Q: What does hybrid DFT (HSE06) give for a Se-on-O substitution (Se_{O}) in monoclinic ZrO2 (O sublattice position coordinated by 3 Zr atoms, mean separation 2.09 Å, total spin magnetization 0 μB (charge state +8), 1 μB (charge state +7)) (remark: it has rearranged away from the named sites; one charge is never the lowest (negative U); an unsure charge correction; such values missed their lab check)?
A: The 0 K emission peak width (FWHM) for capture of a CBM electron by the +8 charge state is 0.54 eV.